According to r2SCAN + Boltzmann transport with a constant relaxation time, hexagonal Zr₅Sn₄ intermetallic (space group P6₃/mcm) (relaxed using the r2SCAN functional) (remark: this method missed its lab check on Hall coefficients for a constant mean free path; so anisotropic that a polycrystal's value can lie far from the mean) has an ordinary low-field Hall coefficient R_H for B ∥ a at 295 K (negative for electrons) of 0.038 ×10⁻¹⁰ m³/C, a low-field ordinary Hall coefficient R_H at 295 K for B ∥ c of 7.32 ×10⁻¹⁰ m³/C and a low-field ordinary Hall constant at 295 K, averaged over field directions (positive if hole-like) of 2.46 ×10⁻¹⁰ m³/C. According to PBEsol + Boltzmann transport with a constant mean free path, cubic Zr₃Cu₂Zn intermetallic (space group Fd3̄m) (relaxed using the r2SCAN functional) (remark: not checked against measurements) has a transverse orbital magnetoresistance Δρ/ρ at Bλ = 100 T nm (averaged over three axes) of 5.7 %, a transverse orbital magnetoresistance Δρ/ρ at Bλ = 1000 T nm (averaged over three axes) of 94 %, an orbital LMR at B × MFP = 100 T nm (mean of three axes) of 2.5 % and an orbital LMR at B × MFP = 1000 T nm (mean of three axes) of 26 %.